| crystal | space group | method | remark | result |
|---|---|---|---|---|
| AlFeO3 | R-3 | Boltzmann equation in r2SCAN+U | without scattering by spins | κ_lat anisotropy ratio (max/min) at 300 K from BTE calculations using r2SCAN with a Hubbard U correction 1.03; minimum over directions of the lattice thermal conductivity κl at 300 K from Boltzmann transport using r2SCAN with a Hubbard U correction 16.46 W/mK; average lattice thermal conductivity at 300 K (r2SCAN+U) 16.63 W/mK |
| BaInAs | P4/nmm | r2SCAN+rVV10 | - | magnetization M 0.00 Bohr magnetons per atom |